At the PBE level, tetragonal CrNiLiF6 (P4_2nm, #102) shows a maximum local magnetic moment of 2.35 Bohr magnetons, a saturation magnetic polarisation Js of 0.12 T and an energy by which FM order is favored over the best competing order of -25 meV per magnetic atom.

According to r²SCAN+rVV10, Co2SiSe4 (I-4) has a total magnetic moment per atom of 0.00 μB per atom.